Within RPBE at r²SCAN's lattice, a P-on-Te substitution adjacent to a Te vacancy defect in zinc telluride (F-43m, No. 216) (charge state +1, Cs symmetry) is found to have a ⟨d(P–Zn)⟩ (defect P, 4 neighbors, 64-site cell, 1 k-point) of 2.317 Å.